Calculated properties

compound	space group	system	functional	remark	result
Al4Cu2NiRh	Imm2, #44	-	DFT-r2SCAN	-	E_form -0.58 eV/atom
ordered Mg0.5Cd0.5S	P3m1, #156	-1% equibiaxial strain in (10-10)	DFT-r2SCAN	-	harmonic average of the effective mass of holes over crystal directions 0.607 m0; strain energy per atom 1.229 meV atom⁻¹; half-trace of the in-plane stress tensor (compression negative) -0.819 GPa
Sc2Ca6O	Fm-3m, #225	-	DFT-PBEsol	-	density of states N(E) averaged over approximately EF ± 0.2 eV 1.860 states/eV per atom; shear modulus (VRH average) 9.45 GPa; modulus of elasticity (Hill average) 25.57 GPa; stiffness matrix element C11 33.11 GPa; stiffness matrix element C12 26.93 GPa; stiffness matrix element C44 19.08 GPa
SrCF	C2/m	-	TASK	-	computed E_gap 4.68 eV
GaAuCu2Se4	I-42m, #121	-1% equibiaxial strain in (100)	DFT-PBEsol	doubtful: the average over energy may be far from the value at the Fermi level itself, and can even change the other way	density of states N(E) averaged over approximately EF ± 0.2 eV 0.591 states/eV per atom
HfAl2F8	C2/m	on the lattice of HfGa2F8	DD-RSH-CAM	-	computed smallest direct gap 5.954 eV
Bi2MgO6	P-31m, #162	-	DFT-r2SCAN	-	E_form -1.31 eV/atom
Zr2Ir3CuSi4	P-4m2	+3% biaxial strain in the (001) plane	DFT-r2SCAN	doubtful	strain energy per atom 9.414 meV atom⁻¹
OsSb6O12	R-3, #148	-	optPBE-vdW	-	cell volume per atom 15.6 Å³ per atom
Ni6Sc4SiGe	P-3m1, #164	-	DFT-PBEsol	-	cell volume per atom 13.6 Å³ per atom
Ga2Co2Ge	P-3m1, #164	-2% equibiaxial strain in (0001)	DFT-r2SCAN	-	unit-cell edge length a 3.873 angstrom; unit-cell parameter c 4.979 angstrom; volumetric mass density 8.472 g/cm^3; ⟨dNN⟩ 2.388 angstrom; shortest Ge nearest-neighbour distance 2.342 angstrom; longest Ge bond length in the first coordination shell 2.342 angstrom
ordered Mg0.8Zn0.2S	R3m, #160	under uniaxial strain of +0.75% in the [11-20] direction	DFT-r2SCAN	-	computed smallest direct gap 3.272 eV
Ge2O3	Pnma	-	rev-vdW-DF2	-	electron band mass 0.87 m0
GaTaO4	Imm2	-	SevenNet-0 (machine-learned potential)	-	energy relative to the Cmmm ordering 27.56 meV atom⁻¹
Mn7Ag2Ru3	P3m1, #156	-	DFT-PBEsol	-	E_form 0.22 eV/atom
XeF2	I4/mmm, #139	under uniaxial strain of +1.5% in the [001] direction	DFT (LDA)	-	cell volume per atom 18.5 Å³ per atom
C6H18SSi2	C2/c, #15	P = 8 GPa	HSE06+D3	-	computed E_gap 5.98 eV
GeSb2Te4	R-3m, #166	+1.5% equibiaxial strain in (0001)	DFT-PBEsol	-	density of states N(E) averaged over approximately EF ± 0.2 eV 0.388 states/eV per atom; half-trace of the in-plane stress tensor (compression negative) 0.831 GPa
Ni5Fe	P-62m, #189	-	SevenNet-0 (machine-learned potential)	-	cell volume per atom 10.9 Å³ per atom
PbTiGeO5	C2/c	on the lattice of CaTiGeO5	DFT-HSE06	-	⟨dNN⟩ 1.847 angstrom; average Pb-site bond length (7 nearest neighbors) 2.521 angstrom
Al4Ni2CoTa	P4/mmm, #123	-	PBEsol+DMFT	-	computed E_gap 0.00 eV
PtRu5W2	Amm2, #38	-	r²SCAN+rVV10	doubtful: the average over energy may be far from the value at the Fermi level itself, and can even change the other way	density of states N(E) averaged over approximately EF ± 0.2 eV 0.611 states/eV per atom
Kr	Fm-3m	at 4 GPa	DFT (LDA)	-	cell volume per atom 29.5 Å³ per atom
Sb3Se4	P63/m, #176	-	PET-OMat-S (machine-learned potential)	-	lowest optical phonon frequency at Γ (imaginary shown as negative) -34.39 cm-1